Simulation summary

[GGA-PBEsol] Zr5BN4 (I4/m, #87), neutral N vacancy, 30-atom simulation cell: density of electronic states g(E) within roughly 0.4 eV on either side of the Fermi level = 0.288 states/eV per atom